Simulation summary

- NaUI4Br2 (space group C2, no. 5): r²SCAN+U electron density of states mass 9.5 m_e, effective density of conduction states at 300 K 7.4e+20 per cm³, distance to the next conduction band of its spin 0.01 eV, hole mass 2.9 m_e, hole density of states mass 6.4 m_e, effective density of valence states at 300 K 4.1e+20 per cm³
- CaSbF5 (space group P21/c, no. 14): r2SCAN meta-GGA field gradient Vzz (Ca) 2.85 ×10²¹ V/m², field gradient's asymmetry (Ca) 0.42, quadrupole coupling size (Ca) 2.81 MHz, highest NQR line (Ca) 0.590 MHz, field gradient Vzz (Sb) -29.3 ×10²¹ V/m², field gradient's asymmetry (Sb) 0.19